Calculated properties

According to a learned potential, on a structure that it relaxed and DFT didn't, HfZrC (Imma) (partner: sapphire(0001)) has a MLIP work of adhesion to sapphire(0001) (MLIP-relaxed, not DFT-relaxed) of 1.38 J/m^2.